First-principles data

compound; symmetry; system; theory; remark; result
beta-Ga2O3; C2/m; Ti on Ga's site next to interstitial H, charge +1, spin 1/2, on the Ga site with 6 O at a mean 2.00 Å, about C1 symmetry, nucleus: Ti with 6 O at 1.95 to 2.21 Å, part of the defect and with the most spin; HSE06; not checked against measurements; "nuclear quadrupole coupling constant CQ of ⁴⁷Ti -32.6 MHz; η_EFG 0.52"
anatase (TiO2); -; manganese on the titanium site, charge -1, spin 2, about D2d symmetry, nucleus: Ti with 6 O at 1.92 to 2.02 Å, 3.02 Å from the atom with the most spin, mean of 4 alike; r²SCAN on HSE06 geometries; not checked against measurements; nuclear quadrupole coupling constant CQ of ⁴⁷Ti -2.95 MHz
HfO2; Pca2_1; titanium-aluminum pair (Ti(Hf)–Al(Hf)), charge 0, spin 1/2, about C1 symmetry, nucleus: Ti with 7 O at 1.84 to 2.70 Å, part of the defect, 2.7 Å from the atom with the most spin; HSE06; "not checked against measurements; a lower, rearranged state exists; the electron may be partly the host's own"; "nuclear quadrupole coupling constant CQ of ⁴⁷Ti 45.6 MHz; η_EFG 0.42"
bixbyite In2O3; Ia-3; Ti on In's site next to interstitial O, charge +2, spin 1/2, on the In site with 6 O at a mean 2.19 Å, about C1 symmetry, nucleus: Ti with 7 O at 1.91 to 2.13 Å, part of the defect, 2.13 Å from the atom with the most spin; PBEsol on HSE06 geometries; not checked against measurements; nuclear quadrupole coupling constant CQ of ⁴⁷Ti 23.7 MHz
2H-AlN; -; zirconium-titanium pair (Zr(Al)–Ti(Al)), charge 0, spin 1, about Cs symmetry, nucleus: Ti with 4 N at 1.99 to 2.10 Å, part of the defect and with the most spin; DD-PBE0 on HSE06 geometries; "not checked against measurements; the ground state is unsure"; nuclear quadrupole coupling constant CQ of ⁴⁷Ti 20.9 MHz
4H-SiC; -; titanium-magnesium pair (Ti(Si)–Mg(Si)), 4H polytype, charge -1, spin 1/2, on the quasi-cubic site of Si and the quasi-cubic site of Si, about C1 symmetry, nucleus: Ti with 4 C at 1.92 to 2.03 Å, part of the defect, 4.97 Å from the atom with the most spin; PBEsol on HSE06 geometries; not checked against measurements; nuclear quadrupole coupling constant CQ of ⁴⁷Ti -18.9 MHz
monoclinic ZrO2; P21/c; Ti on Zr's site next to a vacancy of O, charge +1, spin 1/2, on the O site with 3 Zr at a mean 2.09 Å, about C1 symmetry, nucleus: Ti with 6 O at 1.95 to 2.33 Å, part of the defect and with the most spin; PBEsol on HSE06 geometries; not checked against measurements; nuclear quadrupole coupling constant CQ of ⁴⁷Ti -27.8 MHz
HfZrO4; Pc; Ti on Hf's site next to interstitial H, polar orthorhombic phase, Hf and Zr in alternate (001) planes, charge -2, spin 1/2, about C1 symmetry, nucleus: Ti with 7 O at 2.05 to 2.51 Å, part of the defect and with the most spin; r²SCAN on HSE06 geometries; not checked against measurements; nuclear quadrupole coupling constant CQ of ⁴⁷Ti 44.2 MHz